Calculated properties

[r²SCAN+rVV10] Ra3Ba5Pb4 in Pm, monoclinic: theoretical band gap volume deformation potential = -0.58 eV, pressure coefficient of the energy gap (dE_g/dp) = 30.5 meV per GPa, theoretical volume deformation potential of the minimum direct band gap = -0.58 eV
[DFT (r2SCAN)] Hf2ZrO6 in P-3m1, trigonal: theoretical band gap volume deformation potential = -3.09 eV, pressure coefficient of the energy gap (dE_g/dp) = 11.6 meV per GPa, theoretical volume deformation potential of the minimum direct band gap = -3.44 eV
[DFT (r2SCAN)] LiPbF3 in Pm-3m: theoretical band gap volume deformation potential = -0.19 eV, pressure coefficient of the energy gap (dE_g/dp) = 2.1 meV per GPa, theoretical volume deformation potential of the minimum direct band gap = -0.19 eV
[r²SCAN+rVV10] demicheleite-(I) (BiSI) in Pnma: theoretical band gap volume deformation potential = 1.06 eV, pressure coefficient of the energy gap (dE_g/dp) = -50.6 meV per GPa, theoretical volume deformation potential of the minimum direct band gap = 1.02 eV